First-principles data

crystal, method, remark, result
a-(SiO2)0.663(MgO)0.301(Al2O3)0.036, r²SCAN+rVV10, a learned potential made the glass; this method failed its lab check; its conductivities tend to be low, k_AF (T = 600 K) 1.20 W m⁻¹ K⁻¹
a-(Al2O3)0.25(HfO2)0.375(SiO2)0.375, r²SCAN+rVV10, a learned potential made the glass; this method failed its lab check; its conductivities tend to be low, k_AF (T = 600 K) 0.967 W m⁻¹ K⁻¹
a-(SiO2)0.84(SrO)0.16, r²SCAN+rVV10, a learned potential made the glass; this method failed its lab check; its conductivities tend to be low, k_AF (T = 600 K) 0.905 W m⁻¹ K⁻¹
melt-quenched amorphous Ge-doped HfO2 (7 cation % Ge), r²SCAN+rVV10, a learned potential made the glass; this method failed its lab check; its conductivities tend to be low, k_AF (T = 100 K) 0.404 W m⁻¹ K⁻¹; k_AF (T = 150 K) 0.554 W m⁻¹ K⁻¹; k_AF (T = 200 K) 0.668 W m⁻¹ K⁻¹; k_AF (T = 250 K) 0.752 W m⁻¹ K⁻¹; k_AF (T = 400 K) 0.890 W m⁻¹ K⁻¹; k_AF (T = 500 K) 0.933 W m⁻¹ K⁻¹
a-(ZrO2)0.83(SiO2)0.17, r²SCAN+rVV10, a learned potential made the glass; this method failed its lab check; its conductivities tend to be low, k_AF (T = 100 K) 0.477 W m⁻¹ K⁻¹; k_AF (T = 150 K) 0.674 W m⁻¹ K⁻¹; k_AF (T = 200 K) 0.812 W m⁻¹ K⁻¹; k_AF (T = 250 K) 0.909 W m⁻¹ K⁻¹; k_AF (T = 400 K) 1.06 W m⁻¹ K⁻¹; k_AF (T = 500 K) 1.11 W m⁻¹ K⁻¹
amorphous Ga12Se74Te14, r²SCAN+rVV10, a learned potential made the glass; this method failed its lab check; its conductivities tend to be low, k_AF (T = 100 K) 0.135 W m⁻¹ K⁻¹; k_AF (T = 150 K) 0.141 W m⁻¹ K⁻¹; k_AF (T = 200 K) 0.144 W m⁻¹ K⁻¹; k_AF (T = 250 K) 0.145 W m⁻¹ K⁻¹; k_AF (T = 400 K) 0.146 W m⁻¹ K⁻¹; k_AF (T = 500 K) 0.147 W m⁻¹ K⁻¹
"a-Si45N55 (at.%, ρ = 2.443 g/cm³)", r²SCAN+rVV10, a learned potential made the glass; this method failed its lab check; its conductivities tend to be low, k_AF (T = 600 K) 1.34 W m⁻¹ K⁻¹
amorphous Al49Si32P19 oxide, r²SCAN+rVV10, a learned potential made the glass; this method failed its lab check; its conductivities tend to be low, k_AF (T = 100 K) 0.457 W m⁻¹ K⁻¹; k_AF (T = 150 K) 0.648 W m⁻¹ K⁻¹; k_AF (T = 200 K) 0.785 W m⁻¹ K⁻¹; k_AF (T = 250 K) 0.885 W m⁻¹ K⁻¹; k_AF (T = 400 K) 1.06 W m⁻¹ K⁻¹; k_AF (T = 500 K) 1.12 W m⁻¹ K⁻¹
a-Zr0.57Al0.27Y0.16O1.53N0.17, r²SCAN+rVV10, a learned potential made the glass; this method failed its lab check; its conductivities tend to be low, k_AF (T = 100 K) 0.483 W m⁻¹ K⁻¹; k_AF (T = 150 K) 0.695 W m⁻¹ K⁻¹; k_AF (T = 200 K) 0.848 W m⁻¹ K⁻¹; k_AF (T = 250 K) 0.957 W m⁻¹ K⁻¹; k_AF (T = 400 K) 1.13 W m⁻¹ K⁻¹; k_AF (T = 500 K) 1.18 W m⁻¹ K⁻¹
a-(ZnO)0.513(GeO2)0.287(WO3)0.174(Al2O3)0.026, r²SCAN+rVV10, a learned potential made the glass; this method failed its lab check; its conductivities tend to be low, k_AF (T = 600 K) 0.698 W m⁻¹ K⁻¹
amorphous Ti71Zr29 oxide, r²SCAN+rVV10, a learned potential made the glass; this method failed its lab check; its conductivities tend to be low, k_AF (T = 100 K) 0.492 W m⁻¹ K⁻¹; k_AF (T = 150 K) 0.727 W m⁻¹ K⁻¹; k_AF (T = 200 K) 0.901 W m⁻¹ K⁻¹; k_AF (T = 250 K) 1.03 W m⁻¹ K⁻¹; k_AF (T = 400 K) 1.23 W m⁻¹ K⁻¹; k_AF (T = 500 K) 1.29 W m⁻¹ K⁻¹
amorphous Sn52In26Ga22 oxide, r²SCAN+rVV10, a learned potential made the glass; this method failed its lab check; its conductivities tend to be low, k_AF (T = 100 K) 0.436 W m⁻¹ K⁻¹; k_AF (T = 150 K) 0.582 W m⁻¹ K⁻¹; k_AF (T = 200 K) 0.684 W m⁻¹ K⁻¹; k_AF (T = 250 K) 0.756 W m⁻¹ K⁻¹; k_AF (T = 400 K) 0.868 W m⁻¹ K⁻¹; k_AF (T = 500 K) 0.902 W m⁻¹ K⁻¹